Computed values

α-scandium oxyhydroxide by HSE06 hybrid DFT => calculated band gap 6.55 eV
PbZn₂O₄ (P4₁22) by HSE06 hybrid DFT => calculated band gap 1.94 eV
Hf₁₂O₂₃ (P1) by DD-r2SCANH with spin-orbit coupling => calculated band gap 3.15 eV
NaNbN₂ (I4̄2d) by HSE06 hybrid DFT => calculated band gap 3.43 eV
Hf₃Se₂S₄ (C2/m) by HSE06 hybrid DFT => calculated band gap 1.74 eV
Ac₃CuSiSe₇ (P6₃) by an optimally tuned hybrid with spin-orbit coupling => calculated band gap 2.87 eV
ordered AlSb₀.₅As₀.₅ (Pmn2₁), start: r²SCAN by GW (G0W0 from r2SCAN) => calculated band gap 1.67 eV
ZrW₂N₄ (Pbcn) by HSE06 hybrid DFT => calculated band gap 1.23 eV
Ba5SrO6 (C2/m) by HSE06 hybrid DFT => calculated band gap 3.48 eV
Hg₂CdTeSe₂ (Cmc2₁) by HSE06 hybrid DFT => calculated band gap 0.45 eV
WO3 (P-421m) by HSE06 hybrid DFT => calculated band gap 3.20 eV [experiment: WO3 (phase not stated): band gap 2.8 eV (orthorhombic)]
Mg₂RuH₆ (Fm3̄m) by HSE06 hybrid DFT => calculated band gap 4.53 eV
SrH2Te2O8 (C2/c) by HSE06 hybrid DFT => calculated band gap 4.20 eV
BaHfF6 (R-3) by HSE06 hybrid DFT => calculated band gap 9.74 eV
Cu₇GaAl₆O₁₄ (C2/m) by HSE06 hybrid DFT => calculated band gap 3.29 eV
NbO(AsO4) (Pna21) by HSE06 hybrid DFT => calculated band gap 4.39 eV
Ti₂ReAl (Fm3̄m) by DFT (PBEsol) => calculated band gap 0.00 eV
Ca₄Al₆O₁₂S (I4̄3m) by HSE06 hybrid DFT => calculated band gap 4.95 eV
CdSiAsP (I2₁2₁2₁) by r2SCAN+rVV10 => calculated band gap 1.43 eV
Ba₂Cu₂O₃ (C2/m) by HSE06 hybrid DFT => calculated band gap 3.53 eV
PdZnAl4As4 (I-4) by DD-r2SCANH with spin-orbit coupling => calculated band gap 1.44 eV
La₂PdGa (Imma) by r2SCAN meta-GGA => calculated band gap 0.00 eV
ordered In₀.₅Ga₀.₅Te (C2/c) by HSE06 hybrid DFT => calculated band gap 0.95 eV
CsRbC2O4 (P21/c) by r2SCAN+rVV10 => calculated band gap 4.67 eV